Computed values

compound, symmetry, theory, remark, "E_mix (ref. NaInS2 and NaScS2, both R-3m) [meV/atom]"
Na3Sc2InS6, C2/m, DFT (LDA), doubtful: it includes the strain energy of another functional's geometry, 22.31